When Bi4Mn3ScO12 in C2 is calculated with r2SCAN+U, the bulk over shear modulus is 1.64, the longitudinal sound speed is 4.72 km/s, the transverse sound speed is 2.74 km/s, the mean sound speed is 3.04 km/s, the Debye temperature is 386 K and the minimum lattice thermal conductivity is 1.0 W/(m K).
We ran r²SCAN on Rh2YGe2 in P4/nmm (remark: metallic, and in good metals electrons carry most of the heat) and found that its bulk over shear modulus is 3.35, its longitudinal sound speed is 5.06 km/s, its transverse sound speed is 2.34 km/s, its mean sound speed is 2.64 km/s, its Debye temperature is 302 K and its minimum lattice thermal conductivity is 0.80 W/(m K).